DFT results

## amorphous-state AlF₃, reaction Al(acac)* + 2 F* → Al vacancy + AlF2(acac)(g) at a top Al atom (originally bonded to 5 F), lateral cell area of 1.39 nm²
rev-vdW-DF2//r2SCAN+rVV10 results
remark: not checked against measurements; one site of one small amorphous model
etch product desorption energy: 3.03 eV

## vacant S site in free-standing monolayer 1T-HfS₂
HSE results
remark: the spin is unsure; a carrier spreads over the cell; such sites, shapes and spins missed their lab check
total spin moment, charge state 0: 0.0 μ_B

## 4H-silicon carbide, point defect F_C, 4H polytype, charge +2, spin 1/2, on the quasi-cubic site of C, about Cs symmetry, nucleus: Si with 3 C at 1.82 to 1.84 Å, with the most spin, mean of 2 alike
r2SCAN on HSE06 geometries results
remark: this charge is never the stable one; the isotropic part lacks core polarization
Si-29 contact hyperfine constant: -142 MHz
b(²⁹Si) (A∥ = a + 2b): -32.8 MHz

## the reaction CH3NC(CH2)NCH2* → CH3NC(CH2)NCH* + H* on Ru(10-11)
r2SCAN+rVV10//rev-vdW-DF2 results
remark: the same calculation in rev-vdW-DF2 missed its lab check
energy barrier for the surface reaction from the adsorbed initial state: 0.42 eV

## low quartz (silica), (C_O–As_Si) defect complex, spin-1/2 center with charge 0 and roughly C1 symmetry
r2SCAN on HSE06 geometries results
net unpaired spin on all arsenic atoms combined: 0.02 electrons
net unpaired spin on all carbon atoms combined: 0.72 electrons
net unpaired spin on all oxygen atoms combined: 0.22 electrons
net unpaired spin on all silicon atoms combined: 0.04 electrons

## reaction Si(NH₂)₃(g) + e⁻ → Si(NH₂)₂(g) + NH₂⁺(g) + 2e⁻
B2GP-PLYP-D3(BJ)//ωB97X-D3(BJ) results
remark: not checked against measurements
0 K thermochemical threshold energy: 13.48 eV

## a-InGaZnO (In:Ga:Zn = 4:2:3), 12 O atoms (those within 4 Å of the defect) at an O vacancy (charge 0; the missing O was bonded to 2 In and 1 Ga; nearest metals Ga at 1.4 Å, In at 1.8 Å, In at 2.3 Å, Zn at 2.7 Å and Zn at 3.4 Å)
r²SCAN results
remark: not checked against measurements; a learned potential made the glass
average defect-induced change in the initial-state O 1s binding energy of the same atoms: -0.02 eV

## MgAl₂O₄ with an amorphous structure, reaction Mg-O + H2O → Mg-OH + H-O of one molecule with one Mg-O bond, at one 2.27 Å bond picked for a low transition state, with the attacked Mg bonded to 5 O, and the leaving O to 2 Al and 2 Mg at angles of 86°, 89° and 127° to the bond, before the molecule comes
r2SCAN+rVV10 results
remark: a learned potential made the glass
Bader charge on Mg at the site of attack: 1.70 e
leaving O Bader charge: -1.67 e

## HF/AlN(10-10) (9.7 molecules nm⁻² adsorbed on the clean surface), lateral cell area of 0.93 nm²
HSE06//r2SCAN+rVV10 results
remark: a rebuilt layer, which a real surface needn't reach
shift of the vacuum level from the unmodified surface, relative to the potential deep in the slab: 1.27 eV

## GaN (P63mc), interstitial Na at the I2 stacking fault on (0001), charge +1
HSE06 on r2SCAN geometries results
remark: not checked against measurements
minimum segregation energy over sites in the planar fault, for the side of the polar fault on which the defect has the lower energy, negative if bound to the fault: 0.940 eV
dopant segregation energy at the most favorable site near the fault, taken from the side of the polar fault with the lower dopant energy, negative values meaning segregation is favored: 0.001 eV

## Si(001) 2×1 surface without co-adsorbates, reaction H* + Cl* → HCl(g) (recombinative desorption) at the two atoms of one dimer (Si-H and Ge-Cl), 2.36 nm² slab cell
HSE06-D3(BJ)//r2SCAN+rVV10 results
remark: r2SCAN+rVV10 missed its lab check on barriers; no saddle was found
forward activation energy: 2.25 eV

## electron-induced dipolar dissociation of gaseous TiOI₂ into O⁻ and TiI₂⁺
ωB97M-V//ωB97X-D3(BJ) results
remark: not checked against measurements; unsure, as CCSD(T) disagrees
0 K thermochemical threshold energy: 12.72 eV

## MgF2(110), reaction Mg* + PMe3(g) → Mg(PMe3)* at a top Mg atom (originally bonded to 5 F), 1.58 nm² cell
RPBE//r2SCAN+rVV10 results
remark: not checked against measurements
energy change on ligand uptake: -0.44 eV

## amorphous Si3N4 with 4.3 NH2 and 4.3 NH per nm², trichloro(cyclopentadienyl)hafnium adsorbed on a full inhibitor layer of acetylacetone (enol) (bound by Hacac + NH2* → C5H7O2* + NH3; 3.4 per nm²), less one molecule per cell,, 1.16 nm² cell
transition-state theory on HSE06-D3(BJ)//r2SCAN+rVV10 results
remark: not checked against measurements; one patch of a glass that a learned potential made; the slab has a lower form; with estimated vibrations
activation energy of non-dissociative desorption at 250 °C (Arrhenius): 0.96 eV
log10(k_des/s⁻¹) for molecular desorption at 150 °C: 9.3
log10(k_des/s⁻¹) for molecular desorption at 250 °C: 11.5
log10(k_des/s⁻¹) for molecular desorption at 350 °C: 13.0

## a-MoO₃ surface (4.1 OH nm⁻²) representing the native oxide of molybdenum, reaction O-H* + Ru(tmm)(CO)3 → O-Ru(CO)3(tmm·H)* (Ru(tmm)(CO)3 = tricarbonyl(trimethylenemethane)ruthenium), lateral cell area: 1.46 nm²
ωB97M-V//r2SCAN+rVV10 results
remark: r2SCAN+rVV10 missed its lab check on barriers; one patch of a glass that a learned potential made
apparent activation energy relative to the separated reactants: 0.07 eV

## amorphous In-Ga-Zn oxide (In:Ga:Zn = 1:3:2), O atom (neighbours Zn at 1.90 Å (which has 4 O), Ga at 1.91 Å (4 O), Ga at 1.93 Å (4 O); 1.77 Å from the defect) at an O vacancy (charge +1; the missing O was bonded to 2 Ga and 1 Zn; nearest metals Ga at 1.7 Å, Ga at 1.7 Å, Zn at 2.6 Å, Ga at 3.3 Å and Zn at 3.5 Å)
HSE06 on r2SCAN geometries results
remark: a learned potential made the glass; this form is never the stable one in HSE06
s-channel spin population in the atom's projector augmented-wave sphere: 0.010 electrons
p component of the local spin magnetization in the PAW sphere: 0.049 electrons

## nickel monosilicide (Pnma), freestanding 0.56 nm (001) film, atomic layers: 8, termination: Si on Ni (both faces), unrelaxed first interlayer spacing: 0.59 Å, temperature: 300 K, current direction: [100]
PBEsol on rescaled r2SCAN geometries results
remark: not checked against measurements; a slightly lower magnetic state may exist
conductance per unit width in the ballistic limit (Fermi energy shifted by -0.2 eV): 3.84 G₀/nm
conductance per unit width in the ballistic limit (Fermi energy shifted by -0.1 eV): 4.33 G₀/nm
conductance per unit width in the ballistic limit (Fermi energy shifted by +0.1 eV): 5.38 G₀/nm
conductance per unit width in the ballistic limit (Fermi energy shifted by +0.2 eV): 5.93 G₀/nm

## Sc dopant on the Al sublattice at the (10-10)-plane 180° domain wall in wurtzite AlN, zigzag IDB*, defect charge 0 e, 1 defect/185 Å² of domain wall
PBEsol on r2SCAN+rVV10 geometries results
remark: not checked against measurements
E_bind (defect–wall, positive when attractive): 0.095 eV
absolute energy difference between the two domains: 0.000 eV

## rutile TiO2 with 1 Sn for Ti in 8 formula units, (101) film clamped to the lattice of IrO2, space group P-1, the ideal rutile cell's axes
DFT-LDA results
remark: not checked against measurements; for one orientation of the dopants
a: 4.612 angstrom
unit-cell dimension b: 4.440 angstrom
unit-cell edge length c: 2.965 angstrom
formula-unit volume: 30.35 Å^3
largest cell-angle deviation Δθ_max from 90°: 1.0 deg

## La_Zr + V_O complex at the (010)-plane 180° domain wall in Pca2₁ orthorhombic ZrO₂, sign change of the tetragonal order parameter at a locally Pbca wall, polar sheets in register, charge +1 defect at (x, y, z) = (0, 0, 0) and (0.25, -0.25, 0.25) of the nonpolar parent cell, 3-fold O site, one such defect every 54 Å² of wall, O crosses the metal plane during wall migration
LDA on r2SCAN+rVV10 geometries results
remark: not checked against measurements
pristine-wall migration barrier for the same area of wall: 0.690 eV

## O vacancy decorated with 2 H atoms near the amorphous Al₂O₃/amorphous InGaZnO₄ interface, in the amorphous Al₂O₃, 1.2 Å away from interface 1
r²SCAN results
remark: one site in one model; one charge is only metastable; the passivant doesn't stay bonded at the defect; includes a wider rearrangement of the stack; its depth differs with its charge; the same calculation in HSE06 missed its lab check
ε(+2/0) − E_VBM, a-InGaZnO₄: 2.99 eV

## gas-phase reaction Cu(acac)2 + H2 → CuH(acac) + Hacac, acac: acetylacetonato
ωB97M(2)//PBE0-D3(BJ) results
remark: not checked against measurements; the saddle lies below the separated products; oxidative addition wasn't searched
enthalpy of activation at 298 K (one step, relative to separated reactants): 132.5 kJ/mol

## disilicon dinitride oxide (Cmc2₁), point defect Cd_Si
HSE results
zero-phonon line (ZPL) for electron capture at q = -1: 4.65 eV
Franck–Condon shift for electron capture at charge -1: 0.69 eV
average phonon energy ⟨ħω⟩ for electron trapping at a defect of charge -1: 105 meV
S (Huang–Rhys, lower bound) for e⁻ capture at q = -1: 6.6
classical barrier for electron capture by multiphonon emission at a center of charge -1: 5.65 eV
peak emission energy E_em for electron capture at charge -1 (if radiative): 3.96 eV

## gaseous RuO2I2, name: diiododioxoruthenium
ωB97M-V//ωB97X-D3(BJ) results
spin multiplicity of the lowest electronic state: 1

## zircon-type hafnium silicate, point defect v_Si, charge -2, spin 1, about C2 symmetry, nucleus: Hf with 8 O at 1.93 to 2.37 Å, 4.42 Å from the atom with the most spin, mean of 2 alike
HSE results
remark: this charge is never the stable one; the isotropic part lacks core polarization
smallest-magnitude principal value of the ¹⁷⁷Hf hyperfine tensor: 2.55 MHz
intermediate-magnitude principal value of the ¹⁷⁷Hf hyperfine tensor: 2.63 MHz
principal component of A(¹⁷⁷Hf) with the largest absolute value: 3.72 MHz

## amorphous InGaZnO₄ quenched at 3 K/ps, O atom (bonded to 1 In, 2 Ga and 1 Zn; 3.64 Å from the defect) at an O vacancy holding one H (charge +1; as H on metal; the missing O was bonded to 3 In; nearest metals In at 1.9 Å, In at 2.2 Å, In at 2.3 Å, Ga at 2.9 Å and Ga at 3.5 Å)
r²SCAN results
remark: not checked against measurements; a learned potential made the glass; without the cell's charged background, about 0.2 eV higher per unit of positive charge; with the core hole its sign may differ
ΔE_B(O 1s, initial state) with respect to the pristine-film O average: 0.54 eV
initial-state O 1s core-level binding energy shift relative to the same atom in the defect-free structure: 0.08 eV

## hydroxylated rutile SnO2(110), with 4.7 terminal OH and 4.7 bridging OH per nm², after adsorbing 0.8 HF per nm², lateral cell area of 1.29 nm²
RPBE//r2SCAN+rVV10 results
remark: sensitive to the slab's thickness
shift of the vacuum level from the unmodified surface, relative to the potential deep in the slab: 0.09 eV

## Si(nPr)(OMe)3 adsorbed on bare RuO2(110), undissociated, 0.85 molecules/nm²
r2SCAN+rVV10 results
remark: the slab's magnetism is unchecked; the slab's magnetism is probably much exaggerated
Bader charge on the adsorbate (net, positive for electron loss): 0.20 e
change in work function on adsorption (ΔΦ): -1.17 eV
absolute Hirshfeld spin moment of the adsorbate: 0.02 μ_B

## N(CH₃)₂ on the Co/Si-terminated (100) surface of CoSi
r2SCAN+rVV10//rev-vdW-DF2 results
remark: the same calculation in rev-vdW-DF2 missed its lab check; the slab's lower magnetic state isn't used
formation energy w.r.t. CH₄(g) + NH₃(g) + H₂(g): 0.90 eV

## diamond cubic silicon, (v_Si–Ge_Si) defect complex, spin magnetic moments of 1 and 0 μB in charge states +1 and 0, respectively
HISS + one-dimensional multiphonon theory with HSE06 coupling results
remark: the spin is unsure; a lower electronic state was found; the carrier changes its orbital on the way; from an extrapolated curve; near or past the s-wave limit, so it only shows fast capture; such values missed their lab check badly, and real capture can be far faster
direct nonradiative multiphonon hole capture cross section at T = 300 K, initial charge state 0: 7.7e-14 cm²

## NH₂⁻ + HfF₃ fragmentation channel in DEA to gaseous HfF₃(NH₂)
ωB97M-V//ωB97X-D3(BJ) results
remark: not checked against measurements
0 K thermochemical threshold energy: 4.00 eV

## interstitial hydrogen in amorphous indium gallium zinc oxide (In:Ga:Zn = 1:3:6), 154-atom cell, configuration 3
DD-PBE0 + transition-state theory with r2SCAN prefactors results
remark: a learned potential made the glass; the activation energy is too high, to judge by measurements
log10 diffusion coefficient (cm²/s) of the defect with charge +1 at T = 100 °C: -17.8
log10 diffusion coefficient (cm²/s) of the defect with charge +1 at T = 200 °C: -14.5
log10 diffusion coefficient (cm²/s) of the defect with charge +1 at T = 300 °C: -12.3
log10 diffusion coefficient (cm²/s) of the defect with charge +1 at T = 400 °C: -10.7